formula; symmetry; system; method; result
AlZn5Y6(010) surface; Cmmm, No. 65; film 15.0 angstroms in thickness; r2SCAN; N(E) within ~0.2 eV of EF 0.788 states/eV per atom
CoTiSi4(11-20) surface; R-3m, No. 166; film 7.2 angstroms in thickness; optB86b-vdW; N(E) within ~0.2 eV of EF 0.668 states/eV per atom
ScCoNiGe2; I-4m2; (100) surface, 3.8 Å film; r2SCAN; "N(E) within ~0.2 eV of EF 0.525 states/eV per atom; near-EF spin polarization 24.08 %"
ZnPdIrCa2(100) surface; Imm2, No. 44; film 4.2 angstroms in thickness; PBEsol; N(E) within ~0.2 eV of EF 0.569 states/eV per atom